{"compound": "gallium mononitride", "system": "Cd–In complex (Cd(Ga)–In(Ga)), charge +1, spin 1, about C1 symmetry, nucleus: Ga with 4 N at 1.93 to 1.96 Å, 1.96 Å from the atom with the most spin", "method": "PBEsol on HSE06 geometries", "remark": "the isotropic part lacks core polarization", "isotropic hyperfine parameter a(⁶⁹Ga) [MHz]": -23.3, "Ga-69 dipolar hyperfine constant A_dip (A∥ = A_iso + 2A_dip) [MHz]": 0.97}
{"compound": "the reaction H2* → 2 H* on Ru/Si-terminated CsCl-type RuSi(110) precovered with 14.4 Si per nm²", "system": "0.97 nm² cell", "method": "harmonic transition-state theory on optB88-vdW//rev-vdW-DF2", "remark": "the same calculation in rev-vdW-DF2 missed its lab check on clean surfaces' barriers", "log10 k_fwd (s⁻¹) at 200 °C": 0.7, "log10 k_fwd (s⁻¹) at 300 °C": 2.2, "log10 k_fwd (s⁻¹) at 400 °C": 3.3, "log10 of the reactive sticking coefficient at 300 °C": -9.3}